Calculated properties

When an O atom (bonded to 1 In and 3 Zn; 2.98 Å from the defect) at an O vacancy holding one H (charge +1; as H on metal; the missing O was bonded to 1 In and 3 Zn; nearest metals Zn at 1.9 Å, Zn at 1.9 Å, In at 2.4 Å, Zn at 2.8 Å and In at 3.0 Å) in indium zinc oxide (amorphous, 1 In per 2 Zn) is calculated with LAK on r2SCAN geometries (remark: such values missed their lab check; a learned potential made the glass; includes a lasting rearrangement of the glass), the ¹⁷O quadrupolar coupling constant C_Q is -1.91 MHz. When an ordered monolayer of the thiol C6HF5S (R-SH → RS* + ½ H2, R = pentafluorophenyl) on pristine (111) facet of Ag (3.97 molecules/nm², 2 per cell) is calculated with rev-vdW-DF2 (remark: this kind of calculation missed its lab check; without the metal adatoms that real thiolates bind), the SAM thickness (uncoated surface's top atom to molecules' top atom, H atoms excluded) is 7.3 Å. We ran hybrid DFT (HSE06) on V_Ge near the interface of HfO2/SiO2 on Si0.75Ge0.25(001) strained to Si (distance into Si0.75Ge0.25 from interface 4 of 4.5 Å, interface 4 being the lower (001) face of Si0.75Ge0.25 against SiO2, neighbours 1 Ge + 3 Si) (remark: one site in one model) and found that its total spin magnetic moment (q = 0) is 0.00 μ_B and its closest Si–Si distance across the vacancy at charge 0 is 2.77 Å. When the dissociation of adsorbed NH2NH into adsorbed NH2N and H on Ir(100) is calculated with RPBE//rev-vdW-DF2 (remark: not checked against measurements), the ΔE of reaction with adsorbates at infinite separation is -0.23 eV. When an O atom (bonded to 3 Ga; 3.98 Å from the defect) at an O vacancy holding two H (charge +2; as one H on metal and a hydroxyl; the missing O was bonded to 3 Ga; nearest metals Ga at 1.8 Å, Ga at 2.0 Å, Ga at 2.2 Å, Ga at 3.1 Å and Zn at 3.6 Å) in gallium zinc oxide (amorphous, 5 Ga per 1 Zn) is calculated with LAK on r2SCAN geometries (remark: such values missed their lab check; a learned potential made the glass), the ¹⁷O quadrupolar coupling constant C_Q is 4.71 MHz. We ran hybrid DFT (HSE06) on an O vacancy with added F near the interface of amorphous Al2O3 on β-Ga2O3(-201) (in the amorphous Al2O3, 3.1 Å away from interface 1) (remark: one site in one model; a lower structure may be missing; not checked against measurements) and found that its passivation reaction energy (negative if exothermic) exchanging atoms with F2 molecules (Fermi level at mid-gap of β-Ga2O3) is -3.44 eV and its passivation reaction energy (negative if exothermic) from HF, releasing 1/2 H2 (Fermi level at mid-gap of β-Ga2O3) is -0.54 eV. We ran r2SCAN+rVV10 on polar orthorhombic (Pca21) HfO2 with Al on 6.25% of the cation sites and H on 3.12% of the anion sites (stress-free, one quasi-random Hf30Al2O62H2 cell) and found that its volume per cation is 32.67 Å^3 and its d_polar, anion average, referenced to fluorite sites is 0.260 Å. When a free-standing (111) slab, 3.03 nm thick, of OsAl (No. 221) (atomic layers: 35, termination: Al on both faces) is calculated with DFT (r2SCAN), the g(EF), electronic density of states per atom at the Fermi level is 0.710 states/(eV atom). We ran DFT (PBEsol) on the band of the antisymmetric Hf-Cl stretch of Cl bonded to Hf (mixed with the motion of the slab's own bonds; 2 modes per cell) at the reacting site after the step O-H* + HfCl4 → O-HfCl3* + HCl on Si0.5Ge0.5(100) with OH at each dimer's Si site and H at its Ge site, arranged on alternate sides of the dimer row (1.2 nm² supercell) (remark: one random arrangement of the alloy; the product may have lower forms; less sure, as it couples to atoms that were held) and found that its mean harmonic wavenumber weighted by IR intensity is 382 cm^-1. When an In atom (bonded to 5 O; to 6 O without the defect; 2.24 Å from the defect) at an O vacancy holding two H (charge +2; as one H on metal and a hydroxyl; the missing O was bonded to 1 In and 2 Ga; nearest metals Ga at 1.8 Å, In at 2.2 Å, Ga at 2.5 Å, Ga at 3.4 Å and Ga at 3.8 Å) in non-crystalline In–Ga–Zn oxide with [In]:[Ga]:[Zn] = 2:3:1 is calculated with DFT (r2SCAN) (remark: not checked against measurements; a learned potential made the glass; without the cell's charged background, about 0.2 eV higher per unit of positive charge; with the core hole its sign may differ), the initial-state In 1s core-level shift (CLS) from the mean In binding energy in the defect-free film is 0.83 eV and the initial-state In 1s core-level shift (CLS) from the same atom's binding energy in the pristine structure is 0.68 eV. We ran r2SCAN+rVV10 on an isolated slab with 10 metal-atom layers built from bulk ferroelectric Pca21 Hf0.5Zr0.5O2 in the (111) orientation (polar c axis, layer-by-layer Hf/Zr ordering, no adsorbates) (remark: not checked against measurements) and found that its effective coordination number CN_eff for cation plane 1, starting from the surface with positive polarization charge is 5.6, its effective coordination number CN_eff for cation plane 2, starting from the surface with positive polarization charge is 6.6, its effective coordination number CN_eff for cation plane 3, starting from the surface with positive polarization charge is 6.6, its effective coordination number CN_eff for cation plane 4, starting from the surface with positive polarization charge is 6.6, its effective coordination number CN_eff for cation plane 5, starting from the surface with positive polarization charge is 6.6 and its effective coordination number CN_eff for cation plane 6, starting from the surface with positive polarization charge is 6.6. We ran DFT (PBEsol) on Hf diffusing interstitially in c-boron nitride (path: the lowest for long-range travel, charge +2) (remark: not checked against measurements) and found that its migration barrier Em is 3.33 eV, its pressure derivative of the migration barrier, dE_m/dP is -1.1 Å^3, its dE_m/dε for in-plane biaxial strain, (001) plane (ε > 0 in tension, min. over orientations) is -63 meV/%, its dE_m/dε for in-plane biaxial strain, (001) plane (ε > 0 in tension, max. over orientations) is 96 meV/%, its minimum strain derivative of the migration barrier over orientations, uniaxial stress along [110] (tensile strain positive) is -138 meV/% and its largest (most positive) strain coefficient of the migration energy among orientations, under uniaxial tension along [110] is 84 meV/%. When a Zn atom (bonded to 5 O; to 4 O without the defect; 2.74 Å from the defect) at an O vacancy (charge +2; the missing O was bonded to 4 Zn; nearest metals Zn at 2.3 Å, Zn at 2.5 Å, Zn at 2.7 Å, Zn at 2.7 Å and Ga at 3.3 Å) in amorphous Ga-Zn oxide (Ga:Zn = 1:1) is calculated with LAK on r2SCAN geometries (remark: such values missed their lab check; a learned potential made the glass), the C_Q(⁶⁷Zn) is -29.7 MHz. We ran HSE06-D3(BJ)//r2SCAN+rVV10 with a ωB97M-V cluster correction on the reaction Si-H* + AlMe3 → Si-AlMe2* + CH4 (ligand exchange on a hydrogen-ended surface) on H-passivated Si(110) with a single H on every outermost Si atom (1.25 nm² surface cell) (remark: not checked against measurements) and found that its initial-state adsorption energy ΔE_ads (negative if energetically favourable) is -0.50 eV, its ΔE_rxn (separated reactants → separated products) is -0.61 eV, its reaction energy ΔEr before product desorption, referenced to the separated reactants is -0.77 eV and its ΔE for desorption of the volatile product is 0.16 eV. When the reaction Sn (adatom) + Si (top layer) → Sn (top layer) + Si (adatom) (an adatom's exchange into the top layer) on clean, fully strained Si0.5Ge0.5(001)-2×1, lattice-matched in plane to Si (strain −2.0%) (surface cell area 2.36 nm²) is calculated with r2SCAN+rVV10 (remark: not checked against measurements; a structure isn't fully relaxed; one random arrangement of the alloy), the reaction barrier is 1.63 eV and the activation energy for the back reaction is 1.01 eV. When the P21/c monoclinic phase of ZrO2 with Y dopants at 12.5% of cation sites and charge-neutralizing O vacancies at 3.12% of sites (in-plane lattice fixed to the polar phase's (111) plane at +2% biaxial strain, most stable orientation of this phase, one Zr28Y4O62 special quasirandom structure) is calculated with DFT (r2SCAN) (remark: not checked against measurements; the polar phase is strongly distorted; a more distorted form of the stress-free polar phase is lower), the energy relative to the polar orthorhombic Pca2_1 film is -11.1 meV per formula unit. When a surface Ge atom (bonded to 3 Ge, and to Al of the adsorbate; 0.1 Å above the adsorbate-free surface's top heavy atom) beside the adsorbed product of the step Ge-H* + AlMe2(OiPr) → Ge-AlMe(OiPr)* + CH4 on Ge(100)-(2×1), with one H on each dimer atom (coverage 0.78 per nm²) is calculated with r2SCAN ΔSCF on r2SCAN+rVV10 geometries (remark: its lab check passed, but had no case like this; a 3p hole stands in for the 3d one; the product may have lower forms), the Ge 3d5/2 binding energy (referenced to the vacuum level of the adsorbate-free surface, calibrated to one measured line) is 33.45 eV, the germanium 3d5/2 core-electron binding energy shift (ΔCEBE) from the same level in the substrate is -0.21 eV, the initial-state Ge 3d5/2 chemical shift referenced to the substrate signal is -0.28 eV and the Ge 3d5/2 core-level shift from the substrate line (final-state part only) is 0.07 eV. We ran DFT (r2SCAN) on a Ga atom (bonded to 4 O; 2.41 Å from the defect) at an O vacancy (charge +2; the missing O was bonded to 1 In, 1 Ga and 2 Zn; nearest metals Zn at 1.9 Å, Zn at 2.2 Å, Ga at 2.4 Å, In at 2.6 Å and Zn at 3.1 Å) in non-crystalline In–Ga–Zn oxide with [In]:[Ga]:[Zn] = 5:1:6 (remark: not checked against measurements; a learned potential made the glass; without the cell's charged background, about 0.2 eV higher per unit of positive charge; with the core hole its sign may differ) and found that its initial-state Ga 1s core-level shift (CLS) from the mean Ga binding energy in the defect-free film is 0.43 eV and its initial-state Ga 1s core-level shift (CLS) from the same atom's binding energy in the pristine structure is 0.29 eV. We ran DFT (r2SCAN) on Fe on Nb's site in NbN (P-6m2) (remark: not checked against measurements) and found that its solution energy of Fe relative to bulk Fe and bulk Nb is 2.78 eV. We ran CCSD(T) with measured sublimation enthalpies on the reaction 6 AlH3(N(CH3)3)(g) + PtF6(g) → Pt(s) + 6 AlF(g) + 6 N(CH3)3(g) + 9 H2(g) and found that its change in enthalpy on reaction, ΔH, at 298 K is -10.26 eV. We ran LAK with a full core hole on r2SCAN geometries on an O atom (of a hydroxyl; neighbours Ga at 1.93 Å (which has 5 O), In at 2.23 Å (6 O); H at 0.987 Å; 0.99 Å from the defect) at interstitial H (charge +1; as a hydroxyl; nearest metals Ga at 2.4 Å, In at 2.6 Å, Ga at 2.7 Å, Ga at 3.1 Å and Ga at 3.2 Å) in non-crystalline In–Ga–Zn oxide with [In]:[Ga]:[Zn] = 3:2:1 (spectral broadening 1 eV, measured ZnO peak used as the energy calibration standard) (remark: not checked against measurements; a learned potential made the glass; includes a lasting rearrangement of the glass) and found that its O K-edge absorption intensity at the top of peak 1 of 3 (as a cross section) is 1.12 Mb, its σ_peak (O K-edge, 2nd of 3 peaks) is 1.24 Mb and its peak absorption cross section σ_peak at the oxygen K edge (3rd peak out of 3) is 0.39 Mb. When an Ag-on-Si substitution (Ag_{Si}) in silicon carbodiimide nitride (Si2CN4) (No. 41) is calculated with DFT (r2SCAN), the nearest-neighbor Ag-C distance (charge state +2) is 1.95 Å, the displacement of Ag from the lattice site in charge state +2 is 1.87 Å, the nearest-neighbor Ag-C distance (charge state +1) is 1.94 Å, the displacement of Ag from the lattice site in charge state +1 is 1.94 Å, the nearest-neighbor Ag-N distance (charge state -2) is 2.06 Å and the displacement of Ag from the lattice site in charge state -2 is 0.68 Å. We ran ωB97X-D3(BJ) on gaseous SeCl(NHtBu)⁻ (doublet, in loosely held pieces, anion of: (tert-butylamido)chloroselenium) and found that its Se Hirshfeld charge is -0.15 e, its Cl Hirshfeld charge is -0.71 e, its Hirshfeld spin density on Se is 0.61 and its Hirshfeld spin density on Cl is 0.00. We ran DFT (r2SCAN) on an O atom (bonded to 3 Ga; 2.81 Å from the defect) at an O vacancy holding one H (charge +1; as H on metal; the missing O was bonded to 3 Ga; nearest metals Ga at 1.7 Å, Ga at 2.1 Å, Ga at 2.2 Å, Ga at 3.4 Å and Ga at 3.6 Å) in indium gallium oxide (amorphous, 1 In per 5 Ga) (remark: not checked against measurements; a learned potential made the glass; the structure isn't a minimum in HSE06; without the cell's charged background, about 0.2 eV higher per unit of positive charge; with the core hole its sign may differ) and found that its initial-state O 1s core-level shift (CLS) from the mean O binding energy in the defect-free film is 0.45 eV and its initial-state O 1s core-level shift (CLS) from the same atom's binding energy in the pristine structure is 0.27 eV.